{"formula": "monoclinic HfO2", "sg": "P2_1/c, no. 14", "case": "magnesium–copper complex (Mg(Hf)–Cu(i)), charge -1", "xc": "r2SCAN meta-GGA", "remark": "such values missed their lab check, which had only other elements", "ΔEB(Hf 4f) w.r.t. perfect bulk (initial-state approx., 1 atom, 3.1 Å from defect center) [eV]": -0.25, "ΔEB(Hf 4f) w.r.t. perfect bulk (initial-state approx., 1 atom, 3.3 Å from defect center) [eV]": -0.16, "ΔEB(Hf 4f) w.r.t. perfect bulk (initial-state approx., 1 atom, 3.5 Å from defect center) [eV]": -0.13, "ΔEB(Hf 4f) w.r.t. perfect bulk (initial-state approx., 1 atom, 3.8 Å from defect center) [eV]": -0.10, "ΔEB(Hf 4f) w.r.t. perfect bulk (initial-state approx., 1 atom, 4.2 Å from defect center) [eV]": -0.35}